## orthorhombic MgScO(BO3) [Pnma]
HSE results
theoretical E_g (direct): 5.79 eV